compound & symmetry & system & theory & remark & result \\
\hline
reaction Mo(Cp)* + H* → Mo* + CpH* on Si-terminated Mo5Si3(110) & - & - & r²SCAN+rVV10//rev-vdW-DF2 & the same calculation in rev-vdW-DF2 missed its lab check & reaction barrier referenced to the separately adsorbed reactants 3.92 eV \\
Al2O3 film on the GaN(0001) substrate & - & Al atom (bonded to 5 O at 1.81 to 1.98 Å; 2.3 Å from the defect's centre; 2.2 Å into the amorphous Al2O3 from the interface at the Ga face (0001) of GaN) at an O vacancy (charge +2; 1.1 Å into the amorphous Al2O3 from the interface at the Ga face (0001) of GaN) in a stack & HSE06 ΔSCF & atoms' shifts narrowly missed their lab check; one small model of the interface; the glass has partly ordered; includes a wider rearrangement of the stack; the frozen core made Al's shifts 12% off in test molecules & Al 2p core-level shift (CLS) referenced to the same atom in the defect-free cell 0.56 eV \\
4H-silicon carbide & - & Cl substitutional on C complexed with the F interstitial, 4H polytype, charge +1, spin 1/2, on the hexagonal site of C, about C1 symmetry, nucleus: F with 1 Si at 1.75 Å, part of the defect, 2.81 Å from the atom with the most spin & r²SCAN on HSE06 geometries & - & Voronoi spin population of the atom 0.005 electrons \\
the transition state of the gas-phase ligand exchange HfH2(CH3O)2 + AlH3 → HfH3(CH3O) + AlH2(CH3O) & - & singlet path & ωB97X-D3(BJ) & - & r_Al–O (forming bond) 2.28 Å; Mayer bond order of the developing aluminum–oxygen bond 0.25 \\
InGaZnO4 & P2/m & W on In's site next to interstitial O, with its cations ordered, on the In site with 6 O neighbours at a mean 2.19 Å, net spin 1 μB at charge +2 and 0 μB at charge +1, in a metastable form at charge +2 & HISS & one charge is never the lowest (negative U); such values missed their lab check & PL FWHM (0 K, electron capture, initial charge +2) 0.50 eV \\
an extra Co atom in amorphous SiOₓ with x = 1.75 & - & charge -1, Fermi level at mid-gap, mean over cells' lowest sites & DD-PBE0 on r²SCAN geometries & not checked against measurements; the glass is a bond-switching model; this method may prefer other sites & solution energy with a gas-phase Co atom as reference 2.24 eV \\
bare bixbyite In2O3(111) & - & surface O atom (bonded to 3 In, and to Cl of the adsorbate; 0.1 Å above the adsorbate-free surface's top heavy atom) beside reacted Cl2 (split into Cl (on O) and Cl (on In)), coverage 0.56 per nm² & r²SCAN+rVV10 & other products may be lower & smallest bond length d(O–In) 2.31 Å; maximum O–In bond length 2.36 Å; length of the O-Cl bond to the adsorbed species 1.70 Å \\
α-Al2O3 & R-3c & Mg on Al's site next to Mg on Al's site, charge -1, spin 1/2, about C1 symmetry, nucleus: Mg with 6 O at 1.91 to 2.29 Å, part of the defect, 2.29 Å from the atom with the most spin & HSE06 hybrid DFT & the isotropic part lacks core polarization & isotropic part of the ²⁵Mg hyperfine tensor 2.38 MHz; ²⁵Mg axial hyperfine parameter b (A∥ = a + 2b) -0.45 MHz \\
additional F atom in a-W64B20N16 & - & single model, transition state limiting the easiest long-range path, neighbours B (1.95 Å), W (2.01 Å), W (2.10 Å), ZPE not included & r2SCAN meta-GGA & not checked against measurements; one hop may have a higher saddle; for H in metallic glasses such barriers are mostly above the measured ones; a learned potential made the glass & Ea,perm (per atom, vs. F2 gas) 0.60 eV \\
Ir(C2H4)2Cp adsorbed on Ir(111) precovered with 5.0 O per nm² & - & 1.61 nm² cell & rev-vdW-DF2 & this method missed its lab check on clean surfaces & formation energy (against Ir(C2H4)2Cp(g)) -1.09 eV; shift in adsorption energy vs. the clean surface (positive if weaker) -0.02 eV \\
SiH3Cl adsorbed on a PtSi(011) slab (axes b < a < c), Si-terminated and precovered with 17.7 Pt per nm² & - & lateral cell area: 1.58 nm² & rev-vdW-DF2 & an adsorbed state may be short-lived; it may split as it lands & net Bader charge of the adsorbate 0.06 e; adsorption-induced work function change -0.31 eV; upper end of the adsorbate's harmonic vibrational spectrum 2185 cm^-1 \\
Al2SiO5 in non-crystalline form & - & reaction Al-O + H2 → Al-H + H-O of one molecule with one Al-O bond, single reaction site chosen for low ETS and low E_product, 1.7 Å bond, first shell of attacked Al: 4 O, of leaving O: 2 Al, θ(Al–O–Al) = 126° & PBE0-D3(BJ) on r²SCAN+rVV10 geometries & the same calculation in r2SCAN+rVV10 missed its lab check on reaction energies; a learned potential made the glass; the search is unsure in glasses with a metal; the attacked bond doesn't fully break & E(product) − E(empty glass) − E(free molecule) 0.16 eV \\
RhH(CO)4(ads) on CO-precovered Rh(111) with a CO areal density of 6.0 × 10^14 cm⁻² & - & lateral cell area: 1.01 nm² & rev-vdW-DF2 & this method missed its lab check on clean surfaces; a ligand is bound by another atom than usual; an adsorbed state may be short-lived; it may split as it lands & ΔE_ads (negative for stable adsorption) -3.20 eV \\
reaction Cu(hfac)(cod)(g) + Al(CH3)3(g) → Cu(s) + Al(hfac)(CH3)2(g) + cod(g) + CH3(g) & - & cod: 1,5-cyclooctadiene, hfac: hexafluoroacetylacetonate & ωB97M(2) with measured sublimation enthalpies & the same calculation in ωB97M-V missed its lab check & reaction enthalpy at 298 K 0.15 eV \\
SiMe3Cl adsorbed on Ge(111), with one Cl on each top Ge atom & - & non-dissociative adsorption, θ = 0.80 nm⁻² & r²SCAN+rVV10 & - & net Bader charge of the adsorbate 0.01 e; change in vacuum level on adsorption -0.23 eV \\
Al(N(CH3)2)3 adsorbed on Al-terminated RuAl(100) precovered with 1.9 acac per nm² & - & 1.61 nm² cell, acac: acetylacetonate & r²SCAN+rVV10//rev-vdW-DF2 & the same calculation in rev-vdW-DF2 missed its lab check on clean surfaces & ΔE_ads (negative for stable adsorption) -3.07 eV; shift in adsorption energy vs. the clean surface (positive if weaker) 0.04 eV \\
In-Ga-Zn oxide (amorphous, 2:3:1 metal atomic ratio) & - & Ga atom (bonded to 5 O; 2.88 Å from the defect) at an O vacancy holding two H (charge +2; as one H on metal and a hydroxyl; the missing O was bonded to 1 In and 2 Ga; nearest metals Ga at 1.8 Å, In at 2.2 Å, Ga at 2.5 Å, Ga at 3.4 Å and Ga at 3.8 Å) & r2SCAN meta-GGA & not checked against measurements; a learned potential made the glass; without the cell's charged background, about 0.2 eV higher per unit of positive charge; with the core hole its sign may differ & initial-state ΔBE(Ga 1s) vs. the Ga mean in the defect-free film 0.09 eV; initial-state Ga 1s core-level shift (CLS) from the same atom's binding energy in the pristine structure 0.20 eV \\
In-Ga-Zn oxide (amorphous, 10:1:1 metal atomic ratio) & - & H atom (neighbours Ga at 1.63 Å (which has 3 O), In at 2.33 Å (5 O); nearest O at 2.79 and 2.96 Å) at an O vacancy holding one H (charge +1; as H on metal; the missing O was bonded to 2 In and 1 Ga; nearest metals Ga at 2.0 Å, In at 2.3 Å, In at 2.7 Å, Zn at 3.7 Å and Ga at 3.8 Å) & r2SCAN meta-GGA & such values missed their lab check, which had only other elements; a learned potential made the glass & C_Q (e²qQ/h) of ²H 0.060 MHz; η (EFG) 0.17 \\
CdMg3Te4 & P-43m & Pt interstitial, ordered phase of the alloy & HSE06 hybrid DFT & a lower state may be missing; spin-orbit coupling matters here, and is left out; less sure for a partly filled d or f shell; a charge may not be stable; the host's gap may be too narrow; this method missed its lab check & ε(2+/+) − Ev 0.05 eV; Ec − ε(2+/+) 2.70 eV \\
intermediate, acid hydrolysis of Si-O in Si(OSiH3)(OH)2-OSiH3 by H3O⁺ (aq), SiO2 cluster model & - & 2 further explicit waters, etchant at 1 mol/L, associative path; at this point: adduct & B3LYP-D4/C-PCM & - & length of the Si–O bond to the leaving group 1.886 Å \\
Nb_3 on Si(100)-(2×1) fully terminated by H at one H per dimer atom & - & most stable structure found, including reactions with the surface & rev-vdW-DF2 & the same calculation in r2SCAN+rVV10 missed its lab check; an atom lies within the surface; it reacts with the surface, and a lower structure may well be missing & E_form per atom (vs. bulk metal) 1.49 eV \\
zirconium monocarbide (ZrC) & Fm-3m & Zn interstitial & optB86b-vdW on r²SCAN geometries & not checked against measurements & solution energy of Zn relative to bulk Zn 5.75 eV \\
O vacancy close to the GaN(0001)/HfO2 interface & - & 0.8 Å into amorphous HfO2 from interface 1 (Ga face, (0001), of GaN), site bonded to 1 Ga + 2 Hf & TASK & one site in one model; includes a wider rearrangement of the stack; not converged with the cell's size; a lower structure may be missing; the same calculation in HSE06 missed its lab check & disproportionation energy U_eff for 2 D^q → D^(q+1) + D^(q−1), q = +1 0.06 eV \\
loss of N(CH3)2 from adsorbed Al(N(CH3)2)I2, giving AlI2* + N(CH3)2* on Al-terminated D023-ZrAl3(110) & - & - & r²SCAN+rVV10//rev-vdW-DF2 & the same calculation in rev-vdW-DF2 missed its lab check & Ea from the adsorbed reactant 0.73 eV; apparent activation energy relative to the gas-phase reactant -2.23 eV \\